Within PBEsol, CdS₅Zn₄ [P3m1, #156] (ε_biax = -1% in the (0001) plane) is found to have a cell volume per atom of 20 Å³/atom.